First-principles data

crystal, case, theory, remark, result
Si(100)-(2×1):Br with one Br per dimer atom, "etch step (*Si)2(*SiBr)SiBr + NH3(g) → (*Si)2(*SiBr)Si(NH2) + HBr(g) (NH3 replacing Br), cell area 1.18 nm²", HSE06-D3(BJ)//r2SCAN+rVV10, not checked against measurements, reactant adsorption energy (negative if bound) -0.17 eV; reaction energy from separated reactants to separated products 0.51 eV; final-state energy relative to the separated reactants (products still adsorbed) 0.28 eV; desorption energy of the gas-phase product 0.23 eV
clean Ge(001)-(2×1), "reaction SiF4(g) → SiF3* + F* (dissociative adsorption; the two halves go to the two atoms of one dimer) at whichever two nearby dimer atoms give the lowest path (bare Ge and bare Ge), 2.56 nm² supercell", HSE06-D3(BJ)//r2SCAN+rVV10, not checked against measurements, adsorption energy before reaction (negative if bound) -0.36 eV; product energy referenced to the separated reactants -0.54 eV
clean Ge(001)-(2×1), "reaction AsH2C(CH3)3(g) → AsHC(CH3)3* + H* (dissociative adsorption; AsHC(CH3)3 goes to the Ge atom and H to the Sn atom) at neighbouring atoms of two dimers in one row (bare Ge and bare Sn), 2.56 nm² supercell", rev-vdW-DF2//r2SCAN+rVV10, not checked against measurements, adsorption energy before reaction (negative if bound) -1.00 eV; product energy referenced to the separated reactants -0.92 eV
clean (110) face of GeO₂ in the tetragonal rutile structure, "etch step Br2(g) → Br (on 1 Ge) + Br (on 1 O) (Br2 breaking its Br-Br bond), cell area 1.07 nm²", rev-vdW-DF2//r2SCAN+rVV10, not checked against measurements; sensitive to the slab's thickness, reactant adsorption energy (negative if bound) -0.70 eV; relative energy of the product (separated reactants = 0) -0.31 eV
β-Si₃N₄(0001) with NH₂ and NH coverages of 6.0 and 6.0 nm⁻², "etch step (*N)2(*NH)SiF + HF(g) → (*N)2SiF2···*NH2 (HF adding across the Si-N back bond (to *NH); biaxially strained by -2%), cell area 1.44 nm²", HSE06-D3(BJ)//r2SCAN+rVV10 with a CCSD(T) cluster correction, not checked against measurements, reactant adsorption energy (negative if bound) -0.71 eV
diamond(100)(2×1) with each dimer atom capped by one F, "etch step (*C)2(*CF)CF + F(g) → (*C)2CF2 + *CF• (F• breaking the C-C dimer bond), 1.01 nm² supercell", RPBE//r2SCAN+rVV10, not checked against measurements, "adsorption energy before reaction (negative if bound) -0.02 eV; energy of reaction, separated reactants to product 2.17 eV"
"OH-terminated α-cristobalite SiO₂(101), 4.9 single SiOH/nm²", "reaction O-SiHMe2* + O3 → O-SiMe2(OOOH)* (oxidant's insertion; following O-H* + SiH2Me2 → O-SiHMe2* + H2; the grafted Si is bonded to one O of the surface), 1.63 nm² supercell", RPBE//r2SCAN+rVV10, not checked against measurements, "adsorption energy before reaction (negative if bound) 0.09 eV; product energy referenced to the separated reactants -2.97 eV; reaction energy for the lowest-energy site found, from separated reactants to product -3.07 eV"
fluorine-terminated bixbyite-type In₂O₃(111) with a F surface density of 3.4 nm⁻², "ligand transfer F* + HCl → Cl* + HF, which hands Cl to a top In atom (originally bonded to 3 O and 3 F), 1.78 nm² supercell", rev-vdW-DF2//r2SCAN+rVV10, not checked against measurements; the reagent may bind far more strongly at the surface's O, adsorption energy before reaction (negative if bound) -0.17 eV
H-covered GaN(000-1), "reaction GeH4(g) + H* → GeH3* + H2(g) (exchange with a surface group; the molecule's Ge atom gives one of its own H atoms to the leaving group, and takes the surface's) at a surface N atom, H on three top atoms in four, 1.05 nm² cell", HSE06-D3(BJ)//r2SCAN+rVV10, not checked against measurements, adsorption energy before reaction (negative if bound) -0.44 eV; reaction energy from separated reactants to separated products 0.01 eV; reaction energy excluding product desorption (separated reactants to adsorbed products) -0.03 eV; E_des of the gaseous product 0.03 eV
clean GaAs(001)-β2(2×4), "reaction Sb(CH3)3(g) → Sb(CH3)2* + CH3* (dissociative adsorption; Sb(CH3)2 goes to the As atom and CH3 to the Ga atom) at a threefold atom at the trench's edge and the dimer atom that it bears (bare Ga and bare As), 2.55 nm² supercell", r2SCAN+rVV10, not checked against measurements, adsorption energy before reaction (negative if bound) -1.21 eV; product energy referenced to the separated reactants -1.42 eV
clean Ta(110), "reaction Mo(CO)6 → Mo(CO)5* + CO* (dissociative adsorption), 1.23 nm² supercell", RPBE//r2SCAN+rVV10, not checked against measurements, "adsorption energy before reaction (negative if bound) -5.63 eV; product energy referenced to the separated reactants -4.55 eV; reaction energy for the lowest-energy site found, from separated reactants to product -5.38 eV"
amorphous HfO2 with 6.7 F per nm², "ligand transfer F* + SiCl3(CH3) → Cl* + SiFCl2(CH3), which hands Cl to a top Hf atom (originally bonded to 5 F and 1 O), 1.19 nm² cell", HSE06-D3(BJ)//r2SCAN+rVV10, "not checked against measurements; one patch of a glass that a learned potential made; the surface is metastable, as it has a lower form", adsorption energy before reaction (negative if bound) -0.84 eV; reaction energy from the separated reactants to the separated products -0.28 eV; E(adsorbed products) − E(separated reactants) -0.81 eV; desorption energy (E_des) of the gas-phase product 0.53 eV
pristine InP(110), "reaction In(CH3)3(g) → In(CH3)2* + CH3* (dissociative adsorption; In(CH3)2 goes to the P atom and CH3 to the In atom) at two bonded surface atoms (bare In and bare P), cell area 1.47 nm²", rev-vdW-DF2//r2SCAN+rVV10, not checked against measurements, reactant adsorption energy (negative if bound) -1.16 eV
otherwise H-terminated 3C-SiC(001)-(2×1) surface, "reaction SiCl2(g) + CH3* → CH2(SiHCl2)* (insertion in a surface bond) at a surface Si atom, with an H-terminated Si neighbour, 1.52 nm² supercell", r2SCAN+rVV10, not checked against measurements, adsorption energy before reaction (negative if bound) -0.44 eV; product energy referenced to the separated reactants -1.93 eV
Si₀.₅Ge₀.₅(100)(2×1) with two H per dimer (one on each atom), "etch step (*Ge)2(*GeH)SiH + H2O2(g) → (*Ge)(*GeH)SiH(OH) + *Ge(OH) (H2O2 breaking the Si-Ge back bond), Si site with initial bond lengths Si-H 1.49 Å and Si-Ge 2.38, 2.39, 2.45 Å, breaking the 2.39 Å bond, 1.22 nm² cell", rev-vdW-DF2//r2SCAN+rVV10, not checked against measurements; one random arrangement of the alloy, reactant adsorption energy (negative if bound) -0.29 eV; relative energy of the product (separated reactants = 0) -3.48 eV
AlN(0001) under H coverage, "reaction N2H4(g) + H* → N2H3* + H2(g) (exchange with a surface group; the molecule's H atom bonds to the surface group's H atom, and the rest of the molecule stays on the surface) at a surface Al atom, H on three of every four top atoms, 1.00 nm² cell", HSE06-D3(BJ)//r2SCAN+rVV10, not checked against measurements; includes a rearrangement of the surface, reactant adsorption energy (negative if bound) -3.46 eV
clean ZnS(110) in the B3 (zinc-blende) structure, "etch step *Zn + *SH + HCl(g) → *Zn-Cl + H2S(g) (HCl turning SH into H2S; once the site has reacted with 1 HCl), 1.22 nm² supercell", HSE06-D3(BJ)//r2SCAN+rVV10, not checked against measurements, adsorption energy before reaction (negative if bound) -0.68 eV; reaction energy from the separated reactants to the separated products 0.41 eV
OH-terminated amorphous Al₂O₃ (7.2 OH/nm²), "reaction O-H* + ZnEt2 → O-ZnEt* + C2H6 (first ligand exchange), 1.11 nm² supercell", rev-vdW-DF2//r2SCAN+rVV10, not checked against measurements; one patch of a glass that a learned potential made, "adsorption energy before reaction (negative if bound) -0.83 eV; reaction energy from separated reactants to separated products -1.78 eV; energy of the separated products relative to the separated reactants, at the best site found -1.90 eV; reaction energy excluding product desorption (separated reactants to adsorbed products) -2.04 eV; E_des of the gaseous product 0.26 eV"
pristine (001) facet of anatase TiO₂, "etch step CF3I(g) → CF3 (on 1 O and 1 Ti) + I (on 1 Ti), with the surface's Ti-O parted (CF3I breaking its C-I bond), 1.28 nm² supercell", rev-vdW-DF2//r2SCAN+rVV10, "not checked against measurements; the surface is metastable, as it has a lower form", "adsorption energy before reaction (negative if bound) -0.76 eV; energy of reaction, separated reactants to product -2.22 eV"
CoCl2(10-14) with one added CoCl2 unit, "ligand transfer Cl* + Hhfac → hfac* + HCl, which hands hfac to the added Co atom (originally bonded to 4 Cl), 1.49 nm² cell", RPBE//r2SCAN+rVV10, not checked against measurements, adsorption energy before reaction (negative if bound) 0.20 eV; reaction energy from the separated reactants to the separated products 0.17 eV; E(adsorbed products) − E(separated reactants) 0.29 eV; desorption energy (E_des) of the gas-phase product -0.12 eV